amorphous gallium zinc oxide with an atomic Ga:Zn ratio of 2:1, O atom (neighbours Ga at 1.86 Å (which has 4 O), Ga at 1.90 Å (3 O), Ga at 1.92 Å (4 O); 2.38 Å from the defect) at an O vacancy holding one H (charge +1; as H on metal; the missing O was bonded to 2 Ga and 2 Zn; nearest metals Ga at 1.7 Å, Ga at 2.2 Å, Zn at 2.5 Å, Zn at 2.5 Å and Zn at 2.9 Å) by LAK on r2SCAN geometries (remark: such values missed their lab check; a learned potential made the glass) => quadrupole coupling C_Q of ¹⁷O 5.78 MHz, field-gradient asymmetry η 0.60
amorphous gallium zinc oxide with an atomic Ga:Zn ratio of 1:1, O atom (bonded to 1 Ga and 3 Zn; 3.24 Å from the defect) at an O vacancy with one H 2.2 Å away (charge -1; as H on metal; the missing O was bonded to 1 Ga and 3 Zn; the metals nearest to the vacant site are Zn at 1.5 Å, Zn at 1.9 Å, Zn at 2.1 Å, Ga at 2.3 Å and Ga at 3.4 Å) by r2SCAN (remark: such values missed their lab check; a learned potential made the glass; the structure isn't a minimum in HSE06; metals trap two of the electrons) => quadrupole coupling C_Q of ¹⁷O -3.60 MHz, field-gradient asymmetry η 0.78
amorphous indium gallium oxide with an atomic In:Ga ratio of 1:2, O atom (of a hydroxyl; neighbours Ga at 1.89 Å (which has 5 O), Ga at 1.94 Å (4 O); H at 0.984 Å; 0.98 Å from the defect) at an O vacancy holding two H (charge +2; as one H on metal and a hydroxyl; the missing O was bonded to 3 Ga; nearest metals Ga at 2.0 Å, Ga at 2.1 Å, Ga at 2.3 Å, Ga at 2.8 Å and Ga at 3.1 Å) by LAK on r2SCAN geometries (remark: such values missed their lab check; a learned potential made the glass) => quadrupole coupling C_Q of ¹⁷O 7.04 MHz, field-gradient asymmetry η 0.61
amorphous gallium zinc oxide with an atomic Ga:Zn ratio of 1:5, O atom (bonded to 4 Zn; 2.92 Å from the defect) (the lower in coupling of 2 such) at an O vacancy holding one H (charge +1; as H on metal; the missing O was bonded to 5 Zn; nearest metals Zn at 1.9 Å, Zn at 2.3 Å, Zn at 2.3 Å, Zn at 2.4 Å and Zn at 2.7 Å) by r2SCAN (remark: such values missed their lab check; a learned potential made the glass) => quadrupole coupling C_Q of ¹⁷O -4.19 MHz, field-gradient asymmetry η 0.13